First-principles data

fluorinated β-Ga2O3(010), with 11.6 F per nm², reaction Ga* + 3 F* + 2 Zn(C2H5)2(g) → Ga vacancy + GaF(C2H5)2(g) + 2 ZnF(C2H5)(g) at a top Ga atom (originally bonded to 3 F and 2 O), 1.37 nm² cell by RPBE//r2SCAN+rVV10 (remark: r2SCAN+rVV10 missed its lab check on which materials etch; the surface is metastable, as it has a lower form) => overall reaction energy per atom removed 1.34 eV
[Al(C5HF6O2)(H2O)4]2+ cation in aqueous media, octahedral, singlet, ligand bound by 2 carbonyl O; ligand, in any protonation state: hexafluoroacetylacetonate by B3LYP-D4/C-PCM with no outer waters => highest harmonic wavenumber 3800 cm-1
wurtzite zinc oxide (P6_3mc), Li substitutional on Zn by DFT-r2SCAN => unpaired electrons (charge 0) 1, unpaired electrons (charge -1) 0.0
amorphous InGaZnO_x (In/Ga/Zn molar ratio 4/2/3), O atom (bonded to 3 In and 1 Zn at 2.04 to 2.23 Å), defect-free, quenched sample 6 by DFT-r2SCAN (remark: such values missed their lab check; a learned potential made the glass) => quadrupole coupling C_Q of ¹⁷O -1.25 MHz, field-gradient asymmetry η 0.29
V_O in amorphous In-Zn-O (In:Zn = 1:2 at. ratio), 156-atom sample no. 4 by DFT-r2SCAN (remark: a learned potential made the glass; not checked against measurements) => mean energy over all O sites, relative to the most stable form found (charge +2, each only locally relaxed) 1.41 eV, standard deviation of the energy over all O sites (charge +2, each only locally relaxed) 0.63 eV
wurtzite indium nitride, Mo interstitial by DFT-HSE06 (remark: an unsure finite-size correction; a lower state may be missing; the guest may have taken a host atom's site; less sure for a partly filled d or f shell; a charge may not be stable; this method missed its lab check) => transition level above valence band (+6/+5) 0.04 eV, transition level below conduction band (+6/+5) 0.64 eV
a-Si3N4 with 4.3 NH2/nm² and 4.3 NH/nm², reaction N-H* + HfCp2Cl2 → N-Hf(C5H5)2Cl* + HCl (HfCp2Cl2 = dichlorobis(cyclopentadienyl)hafnium) at a full inhibitor layer of acetylacetone (enol) (bound by Hacac + NH2* → C5H7O2* + NH3; 3.4 per nm²), less one molecule per cell,, 1.16 nm² cell by r2SCAN+rVV10 (remark: not checked against measurements; its edge-sharing tetrahedra may be unusually reactive; one patch of a glass that a learned potential made; the slab has a lower form) => reaction energy (from the separated reactants to the separated products) 2.21 eV
OH-passivated 4H-SiC(0001) (one ligand per surface Si) with 6.1 Si–OH sites per nm² converted to Si–F, 0.98 nm² cell by r2SCAN+rVV10 (remark: on the hexagonally stacked one of this polytype's two terraces; the starting surface has a lower form) => number of broken back bonds in the cell 0.0
otherwise H-passivated Si(110) surface, reaction GeH4(g) → GeH3* + H* (dissociative adsorption) at two bonded surface atoms (bare Ge and bare Ge), 1.25 nm² cell by r2SCAN+rVV10 (remark: this method missed its lab check on barriers) => activation barrier (from the adsorbed state) 0.76 eV, transition-state energy (relative to the separated reactants) 0.42 eV, reverse barrier 2.29 eV, overall barrier (largest rise from any state to a later one) 0.76 eV
CuAu-I Ga0.5Al0.5As, W substitutional on Al, an ordered alloy by r2SCAN with HSE06 band edges => zero phonon line (hole capture at charge 0) 1.10 eV, relaxation energy (hole capture at charge 0) 0.07 eV, emission width at 300 K (hole capture at charge 0) 0.14 eV
reaction AlCpI* → AlI* + (Cp)* on Al/Ni-terminated NiAl(110) by RPBE//rev-vdW-DF2 (remark: this method puts whole depositions too far uphill) => reaction energy (each species adsorbed separately) 0.43 eV
an adlayer of CH3C on Al-terminated Al3Ta(110), 1.4 nm² cell by r2SCAN+rVV10//rev-vdW-DF2 (remark: not checked against measurements; the surface itself rearranges; may be too high, as it was run without spin) => mean formation energy per adsorbate (7.2 per nm², against CH4(g) and H2(g)) 2.59 eV, mean formation energy per adsorbate (12.9 per nm², against CH4(g) and H2(g)) 3.53 eV
TiSi2(001) (Strukturbericht C54, clean surface), F atom (bonded to Si and Ti of the surface; one of 2 alike) of reacted octafluorocyclobutane (split into F (on Ti), C4F5 (on Ti) and 2 × F (on Si and Ti)), coverage 0.64 per nm² by r2SCAN ΔSCF on r2SCAN+rVV10 geometries (remark: its lab check passed, but had no case like this; the thin slab distorts; the surface is metastable, as it has a lower form; other products may be lower) => core-level F 1s binding energy (from the Fermi level, calibrated to one measured line) 685.20 eV
gas-phase reaction [BMe2(NEt2)]2 → 2 BMe2(NEt2) by r2SCAN-D4//PBE0-D3(BJ) (remark: not checked against measurements) => dissociation enthalpy at 298 K 5.1 kJ/mol
LaPd2Ga (Pnma), r2SCAN structure, axes c < b < a by r2SCAN with spin–orbit coupling + Boltzmann transport with a constant mean free path (remark: the same calculation in r2SCAN missed its lab check) => apparent carrier density from the size of the mean Hall coefficient at 295 K 3.55 ×10²² cm⁻³, Hall mobility at 295 K per nm of mean free path 0.695 cm²/(V s)
IGZO (P2/m), pair made of a Sn substitutional on In and a Zn vacancy defect, Ga and Zn ordered in rows, charge 0, spin 1/2, on the In site with 6 O at a mean 2.19 Å, about C1 symmetry, nucleus: Ga with 5 O at 1.86 to 2.17 Å, 1.89 Å from the atom with the most spin by r2SCAN on HSE06 geometries (remark: this charge is never the stable one) => quadrupole coupling eQVzz/h of ⁶⁹Ga -13.3 MHz, net spin on the atom (in its Voronoi cell) -0.010 electrons
*Al(CH3)2F → *Al(CH3)F + *CH3 on the Al-terminated (110) facet of Al3Ti by RPBE//rev-vdW-DF2 => activation barrier from the adsorbed reactant 0.04 eV, energy of the transition state relative to the gas-phase reactant -0.53 eV
clean CoSi2(111) surface with Si–Co–Si trilayer termination, surface Co atom (bonded to 7 Si, and to Si of the adsorbate; 0.4 Å below the adsorbate-free surface's top heavy atom) beside reacted Si2Cl6 (split into Cl5Si2 (on Co) and Cl (on Co and Si)), coverage 0.91 per nm² by RPBE ΔSCF on r2SCAN+rVV10 geometries (remark: its lab check passed, but had no case like this; its calibration, in a metal, may not carry over; other products may be lower) => core-level Co 2p3/2 binding energy (from the Fermi level, calibrated to one measured line) 778.72 eV
inverse spinel zinc orthostannate (P4_122), Er substitutional on Zn, on the 4c site with 4 O neighbours at a mean 1.99 Å, in the growth that favours it most, with chemical potentials relative to the elements of -5.7 eV for Er and -0.48 eV for Zn by r2SCAN with HSE06 band edges + a hydrogenic model with r2SCAN's band mass (remark: the guest's 4f shell is frozen; not checked against measurements) => formation energy with Fermi level at valence band top (charge 0) 1.38 eV
tungsten (Im-3m), interstitial B (B(i)) diffusion, at the highest saddle for diffusion in three dimensions, B next to 4 W by DFT-r2SCAN => shortest B-W distance 2.03 Å, distance of B from the nearest ideal W site 1.77 Å, length of B's hop 1.59 Å
dissociation of HOF into OF and H in the gas phase by PBE0-D3(BJ)//ωB97X-D3(BJ) (remark: not checked against measurements) => bond dissociation energy at 0 K 3.98 eV
stack of α-In2Se3 (fourfold side up), α-In2Se3 (fourfold side down) and α-In2Se3 (fourfold side down) (bottom to top) in AcBbA BaAcB AbBcA stacking, sites lettered from the bottom, anions in capitals by rev-vdW-DF2 with spin-orbit coupling (remark: not checked against measurements; rough, as the gap is nearly or fully closed) => valence band maximum relative to the vacuum above (at 0.30 of the way from Γ to M) -6.458 eV, share of the valence band maximum on layer 1 from the bottom 0.00 %, share of the valence band maximum on layer 2 from the bottom 0.00 %, share of the valence band maximum on layer 3 from the bottom 100 %, conduction band minimum relative to the vacuum above (at 0.08 of the way from Γ to K) -6.470 eV, share of the conduction band minimum on layer 1 from the bottom 3 %
alpha-quartz silica, pair made of a Mg substitutional on Si and a F interstitial, charge -2, spin 1/2, about C1 symmetry, nucleus: O with 1 Si at 1.67 Å and 1 Mg at 2.19 Å, part of the defect and with the most spin by PBEsol on HSE06 geometries => isotropic ¹⁷O hyperfine coupling a -26.2 MHz, axial ¹⁷O hyperfine coupling b (A∥ = a + 2b) -116 MHz, quadrupole coupling eQVzz/h of ¹⁷O -11.4 MHz, net spin on the atom (in its Voronoi cell) 0.751 electrons
clean Cu(111), reaction Ta(NMe2)5 → Ta(NMe2)4* + NMe2* (Ta(NMe2)5 = pentakis(dimethylamido)tantalum) at a full inhibitor layer of acetylacetone (enol) (bound by Hacac → C5H7O2* + ½ H2; 2.7 per nm²), 1.48 nm² cell, gas at 10 Pa by transition-state theory on rev-vdW-DF2//r2SCAN+rVV10 (remark: not checked against measurements; a product has no bond to the surface, and might desorb; an unconfirmed saddle; the inhibitors move aside, over an unknown barrier; the product can fall back, so it assumes a further step that takes 1 s; with estimated vibrations) => log10 of the net rate per site in s⁻¹, ignoring competing reactions (150 °C) -28.7, log10 of the net rate per site in s⁻¹, ignoring competing reactions (250 °C) -26.1, log10 of the net rate per site in s⁻¹, ignoring competing reactions (350 °C) -24.3